Simulation summary

| crystal | system | theory | remark | Φ_coated − Φ_uncoated [eV] |
|---|---|---|---|---|
| bare Cu(111) | ordered monolayer of the alcohol C12H26O (R-OH → RO* + ½ H2, R = dodecyl), 3.64 molecules per nm², 1 per cell | BEEF-vdW on rev-vdW-DF2 geometries | this kind of calculation missed its lab check; such changes were mostly too negative | -1.38 |